DFT results

Ba8PdSn2 (C2/m) / r2SCAN / resistivity × MFP, worst axis: 79.7 ×10⁻¹⁶ Ω m² / spin polarisation of the current: -10 %
CaMgPt2Si2 (P-3m1) / r2SCAN / resistivity × MFP, worst axis: 43.2 ×10⁻¹⁶ Ω m²
BaSrCu2Sn4 (Amm2) / r2SCAN / resistivity × MFP, worst axis: 50.9 ×10⁻¹⁶ Ω m²
Au3Pt (R-3m) / r2SCAN / resistivity × MFP, worst axis: 12.1 ×10⁻¹⁶ Ω m²
Au3Cu7Ga4 (C2/m) / r2SCAN / resistivity × MFP, worst axis: 11.8 ×10⁻¹⁶ Ω m²
Ba2CuPPd6 (R-3m) / r2SCAN / resistivity × MFP, worst axis: 118 ×10⁻¹⁶ Ω m²
Ge4Pd4Sc2Zr (Immm) / r2SCAN / resistivity × MFP, worst axis: 24.8 ×10⁻¹⁶ Ω m²
orthorhombic Er5Si4 / r2SCAN / resistivity × MFP, worst axis: 49.8 ×10⁻¹⁶ Ω m² / spin polarisation of the current: 17 %
RbCH4 (Pnma) / r²SCAN+rVV10 / resistivity × MFP, worst axis: 452 ×10⁻¹⁶ Ω m²
Ag2AuInMg2Sc2 (P-4m2) / r2SCAN / resistivity × MFP, worst axis: 16.9 ×10⁻¹⁶ Ω m²
Ag5La4Rh2 (P2/m) / r2SCAN / resistivity × MFP, worst axis: 39.1 ×10⁻¹⁶ Ω m²
AmAs3Th2 (Immm) / r²SCAN+rVV10 / resistivity × MFP, worst axis: 45.3 ×10⁻¹⁶ Ω m²
CrAuSn4 (P4/mcc) / r2SCAN / resistivity × MFP, worst axis: 26.9 ×10⁻¹⁶ Ω m²
CoCrO6Pt (C2/c) / r²SCAN+U / resistivity × MFP, worst axis: 99.0 ×10⁻¹⁶ Ω m² / spin polarisation of the current: -100 %
HfFe4As2 (P42/mnm) / r2SCAN / resistivity × MFP, worst axis: 24.1 ×10⁻¹⁶ Ω m² / spin polarisation of the current: 13 %
Ga2PdSc2 (C2/m) / r2SCAN / resistivity × MFP, worst axis: 43.4 ×10⁻¹⁶ Ω m²
ScZr5 (Amm2) / r2SCAN / resistivity × MFP, worst axis: 23.4 ×10⁻¹⁶ Ω m²
Al3Cu2Ti (Cmmm) / r2SCAN / resistivity × MFP, worst axis: 20.5 ×10⁻¹⁶ Ω m²
Mg5Zn3 (C2/m) / r2SCAN / resistivity × MFP, worst axis: 13.0 ×10⁻¹⁶ Ω m²
BaGa6Mg2 (Immm) / r2SCAN / resistivity × MFP, worst axis: 27.9 ×10⁻¹⁶ Ω m²
AgF6Se (P312) / r2SCAN / resistivity × MFP, worst axis: 43.8 ×10⁻¹⁶ Ω m²
Rh2RuSc3Si3 (Amm2) / r2SCAN / resistivity × MFP, worst axis: 83.0 ×10⁻¹⁶ Ω m²
La2PdSi2 (C2/m) / r2SCAN / resistivity × MFP, worst axis: 70.0 ×10⁻¹⁶ Ω m²
In5Zn3 (Cmmm) / r2SCAN / resistivity × MFP, worst axis: 8.96 ×10⁻¹⁶ Ω m²